Simulation summary

crystal  space group  case  functional  remark  ionization energy [eV]
cotunnite-type manganous fluoride  Pnma  (0 0 1) surface, film thickness 3.4 Å  r2SCAN+rVV10  not the ground state  5.99
Ca3STe2  P6_3/mmc  (10-10) surface, film thickness 11.0 Å  LDA  doubtful: the cells may differ in a second way, such as a distortion that only some of them made, so their differences needn't come from the stated change  4.33
LiZnPO4 (lithium zinc orthophosphate)  I-4  (1 0 0) surface, film thickness 11.8 Å  LDA  -  7.90
K2NaTiOF5  I4mm  (100) surface, 5.9 Å film  PBEsol  -  6.68